Formula, System, Method, Remark, "Transition-state energy, ETS, with the bare neutral dangling bond and HCl in the gas phase as the energy zero [eV]"
near-interface Ge dangling bond with two Si and one Ge back-bonds at SiO₂ on strain-relaxed Si₀.₇₅Ge₀.₂₅(001), "0.9 Å into the Si0.75Ge0.25 from interface 1, total charge 0, reaction: Ge• + HCl → Ge-Cl + H", RPBE, "one path at one site in one model; the released atom ends up bonded, not free; an end point may not be fully relaxed; more than one step, with one saddle converged; not checked against measurements", 1.75
three-Ga-backed As dangling-bond trap near the HfO₂-on-GaAs(110) interface, "1.2 Å into the GaAs from interface 2, the lower (110) face of GaAs against HfO2, total charge 0, reaction: among the atoms of As• + HCl, a step that breaks As-H, Hf-Cl and Hf-Cl and forms As-Cl, Hf-H and Hf-H", RPBE, one path at one site in one model; a more direct path may be much lower; not checked against measurements, 2.53
SiO2 on Si0.5Ge0.5(001) strained to Si, "Si dangling bond (backed by two Si and one Ge, a model of the Pb1 centre) near the interface, 1.0 Å into the Si0.5Ge0.5 from interface 1, total charge 0, reaction: Si• + HCl → Si-Cl + H", r²SCAN+rVV10, one path at one site in one model; a route with other bond changes is lower; not checked against measurements, 1.30